Computed values

| formula | symmetry | system | method | remark | result |
|---|---|---|---|---|---|
| FeMn3Si4Y2 | #115 | applied [001]–[110] shear of +3% | PET-OMat-S (machine-learned potential) | - | strain energy 3.711 meV per atom; shear stress 2.552 GPa |
| Ga3La2Ni4Zn | #115 | uniaxial strain ε = +2.4% along [110] | PBEsol | doubtful | strain energy 0.101 meV per atom |
| V3Pd2Pt | P4/mmm | +0.8% uniaxial strain along [110] | mBEEF | doubtful: the reference from which the result counts may be unsound | strain energy -2.471 meV per atom; uniaxial normal stress (compression negative) 1.080 GPa |
| B1 InN | - | -2.4% (001) biaxial strain | r²SCAN | - | strain energy 15.89 meV per atom; mean in-plane stress (negative in compression) -8.624 GPa |
| Ba3O7Ti2 | #44 | -1% (010) biaxial strain | SG4 | - | strain energy 2.198 meV per atom; mean in-plane stress (negative in compression) -2.366 GPa |
| Ag10AlCd | #12 | -2.25% (010) biaxial strain | PET-OMAD-S (machine-learned potential) | - | strain energy 8.912 meV per atom; mean in-plane stress (negative in compression) -3.812 GPa |
| Hf4S2Se10TiZr | #1 | +1% (001) biaxial strain | r2SCAN+D3(BJ) | - | strain energy 1.190 meV per atom; mean in-plane stress (negative in compression) 0.846 GPa |
| SC16 GaAs | Pa-3 | +2% uniaxial strain along [110] | GFN1-xTB (tight binding) | - | strain energy 2.149 meV per atom; uniaxial normal stress (compression negative) 1.533 GPa |
| HfZr2N | Immm | +1.5% biaxial strain in the (001) plane, other dimensions held | PET-OMat-S (machine-learned potential) | - | strain energy 8.708 meV per atom; mean in-plane stress (negative in compression) 4.968 GPa |
| C2In12NP3 | #1 | +2.4% (001) biaxial strain | MACE-MPA-0 (machine-learned potential) | - | strain energy 3.835 meV per atom; mean in-plane stress (negative in compression) 1.149 GPa |
| Al2As2In3Sb3 | #160 | biaxially strained by -3% in the (0001) plane, cell otherwise fixed | PBEsol | - | strain energy 21.27 meV per atom; mean in-plane stress (negative in compression) -4.058 GPa |
| Al3O2SY9 | #164 | +1.5% [0001] uniaxial strain, lateral dimensions fixed | PET-OMat-S (machine-learned potential) | - | strain energy 1.852 meV per atom; uniaxial normal stress (compression negative) 1.695 GPa |
| AgCoTa | #63 | uniaxial strain ε = -1.6% along [010] | EAM (force field) | doubtful: it relaxed to a cell whose proportions differ from the given one's by over 8% | strain energy 1.357 meV per atom; uniaxial normal stress (compression negative) -1.806 GPa |
| HgPb4Te5 | #139 | +1% (001) biaxial strain | r²SCAN | - | strain energy 2.014 meV per atom; mean in-plane stress (negative in compression) 0.965 GPa |
| BaS4Ti | #15 | biaxially strained by +2% in the (100) plane, cell otherwise fixed | PBEsol | - | strain energy 5.646 meV per atom; mean in-plane stress (negative in compression) 1.723 GPa |
| As2CdCoMgO8 | #1 | +1.6% (001) biaxial strain | MACE-MPA-0 (machine-learned potential) | - | strain energy 2.970 meV per atom; mean in-plane stress (negative in compression) 2.191 GPa |
| Sr2CaRuO6 | I4/m | -2.4% biaxial strain in the (001) plane | MACE-MPA-0 (machine-learned potential) | - | strain energy 10.23 meV per atom; mean in-plane stress (negative in compression) -4.914 GPa |
| Ag4Ge2S4TeSe | Cm | +1% biaxial strain in the (001) plane | PBEsol | - | strain energy 1.054 meV per atom; mean in-plane stress (negative in compression) 0.824 GPa |
| Pb7S6Se2Sn | #10 | biaxially strained by +3% in the (100) plane, cell otherwise fixed | MACE-MPA-0 (machine-learned potential) | - | strain energy 16.52 meV per atom; mean in-plane stress (negative in compression) 2.940 GPa |
| MoRu3 | #25 | +2% [010] uniaxial strain, lateral dimensions fixed | PET-OMat-S (machine-learned potential) | - | strain energy 8.386 meV per atom; uniaxial normal stress (compression negative) 9.211 GPa |
| Cu7Nb | #225 | -1.6% (001) biaxial strain | SevenNet-0 (machine-learned potential) | - | strain energy 1.652 meV per atom; mean in-plane stress (negative in compression) -1.340 GPa |
| Hf4LaO14Y3 | #166 | -0.5% (0001) biaxial strain | r²SCAN | - | strain energy 0.842 meV per atom; mean in-plane stress (negative in compression) -1.832 GPa |
| C5Ti2WZr2 | #160 | uniaxial strain ε = +1% along [0001] | PET-OMat-S (machine-learned potential) | - | strain energy 1.334 meV per atom; uniaxial normal stress (compression negative) 3.823 GPa |
| SeTe2Zn3 | #21 | biaxially strained by +1.5% in the (001) plane, cell otherwise fixed | MACE-MPA-0 (machine-learned potential) | - | strain energy 3.875 meV per atom; mean in-plane stress (negative in compression) 1.614 GPa |